{"compound": "Ag9Cu (110)", "space_group": "P4/mmm", "system": "8.1 Å slab", "method": "PET-OMAD-S (machine-learned potential)", "E_surf [J/m2]": 1.18}
{"compound": "PdAuIn2", "space_group": "P4/mmm", "method": "PBEsol", "density of states N(E) averaged over approximately EF ± 0.2 eV [states/eV per atom]": 0.261, "Fermi velocity averaged over the Fermi surface [10⁵ m/s]": 9.804, "G_VRH [GPa]": 15.90, "isotropic Young's modulus in the Voigt–Reuss–Hill (VRH) scheme [GPa]": 45.59, "elastic stiffness constant C11 [GPa]": 128.5, "elastic stiffness constant C12 [GPa]": 105.4}
{"compound": "Fe3Pt2Pd2Ni3", "space_group": "P4mm", "system": "Ag(Pt) (next to 8 Ni and 4 Pt), 25% Ag-doped", "method": "PBEsol", "density of states N(E) averaged over approximately EF ± 0.4 eV [states/eV per atom]": 1.042, "spin polarization around the Fermi energy [%]": -50.70, "total spin moment per cell [μB]": 23.29, "maximum atom-resolved spin moment [μB]": 2.989}
{"compound": "Zr3Ir2NiZn2Ga", "space_group": "Cm", "system": "neutral Ni-on-Zn antisite, 27-atom cell", "method": "PBEsol", "density of states N(E) averaged over approximately EF ± 0.4 eV [states/eV per atom]": 0.682}